DFT results

According to r2SCAN, Sn on the Ti site (Sn_{Ti}) (site 1 of 2) in hexagonal titanium zinc indium oxide Ti4ZnInO2 (P-6m2, no. 187) (substitution level 1/16) has a ΔE_sub of 2.2 eV.